Computed values

Q: What does r2SCAN give for CuSe (copper selenide) (No. 186)?
A: The DOS at E_F is 0.73 per eV per atom.

Q: What does r2SCAN give for kotoite-type Cd3(BO3)2?
A: The slope of E_g versus pressure is 29.3 meV/GPa, the calculated derivative of the band gap with respect to ln V is -3.71 eV, the calculated logarithmic volume derivative of the minimum direct bandgap is -3.71 eV and the bulk modulus (K) is 127 GPa.

Q: What does r2SCAN give for the Cu-In compound CuIn2 (No. 70)?
A: The colour parameter L* is 93, the CIE 1976 a* coordinate is 0.00, the b* coordinate in CIELAB colour space is 1 and the metric chroma C*_ab is 1.

Q: What does HSE06 give for NaPaS3 (R-3)?
A: The calculated E_g is 3.17 eV.